First-principles data

PtHf2Se3STe2 [#8], ε_biax = +2% in the (001) plane / HSE06+D3(BJ) / computed band gap: 0.79 eV
HgBeS2 [#122] / DFT-r2SCAN / mean electron effective mass: 0.24 electron masses
Ru2Mn2YLaP4 [#21] / DFT-PBEsol / density of states within about 0.2 eV of the Fermi level: 0.554 states/eV per atom
Ag3RbTeSe [#156] / MACE-MPA-0 (machine-learned potential) / shear modulus (Hill average): 6.45 GPa / Young's modulus (Hill average): 16.44 GPa / elastic constant C11: 24.86 GPa / elastic constant C12: 9.59 GPa / elastic constant C13: 8.06 GPa / elastic constant C33: 13.59 GPa